{"compound": "wurtzite AlN", "system": "Si-S pair (Si_{Al}–S_{N}), charge +1, spin 1/2, about Cs symmetry, nucleus: Al with 4 N at 1.88 to 1.91 Å, 3.17 Å from the atom with the most spin, mean of 2 alike", "method": "r2SCAN on HSE06 geometries", "remark": "the isotropic part lacks core polarization", "isotropic ²⁷Al hyperfine coupling a [MHz]": 20.1, "axial ²⁷Al hyperfine coupling b (A∥ = a + 2b) [MHz]": 1.45}
{"compound": "alpha-Al2O3", "system": "Rh at an interstitial site, charge +1, spin 1, about S6 symmetry, nucleus: Al with 6 O at 1.83 to 1.98 Å, 3.7 Å from the atom with the most spin, mean of 6 alike", "method": "HSE06", "remark": "the isotropic part lacks core polarization", "isotropic ²⁷Al hyperfine coupling a [MHz]": 3.08, "axial ²⁷Al hyperfine coupling b (A∥ = a + 2b) [MHz]": 0.56}